crystal & case & method & remark & result \\
\hline
amorphous Ga-Zn oxide (Ga:Zn = 1:5) & O atom (bonded to 4 Zn; 3.35 Å from the defect) at an O vacancy holding one H (charge +1; as H on metal; the missing O was bonded to 4 Zn; nearest metals Zn at 1.6 Å, Zn at 2.0 Å, Zn at 2.1 Å, Zn at 2.9 Å and Zn at 3.5 Å) & HSE06 on r2SCAN geometries & such values missed their lab check; a learned potential made the glass & electric quadrupole coupling constant C_Q of the O-17 nucleus -1.82 MHz \\
initially bare Ge(100), with buckled dimers (p(2×2)), then modified (added HF: 4.7 per nm²) & recoil ejection of F from the surface, kick along the outward normal to the F atom, which has 1 F-Ge bond to the surface and is outermost, 1.28 nm² cell at 0 K, one trajectory after a recoil of 5.554 eV & r2SCAN molecular dynamics & - & E$_⊥$(F) at t = 7.55 fs 4.09 eV; E$_⊥$(F) at t = 16.39 fs 2.61 eV; E$_⊥$(F) at t = 26.89 fs 1.71 eV; E$_⊥$(F) at t = 40.39 fs 1.23 eV; E$_⊥$(F) at t = 55.39 fs 0.99 eV \\